CdI2-type VI2 in P-3m1, #164, -3% uniaxial strain along [1-100] / r2SCAN+D3(BJ) / lowest zone-centre optic mode frequency (negative when imaginary): 89.88 cm⁻¹
AlSbO4 in I-4 / DFT (r2SCAN) / elastic modulus C33: 37.15 GPa / elastic modulus C44: 9.00 GPa / polycrystalline P-wave velocity: 3.304 km s⁻¹ / transverse elastic wave velocity in the polycrystal: 1.984 km s⁻¹ / Debye temperature derived from elastic moduli: 244.6 K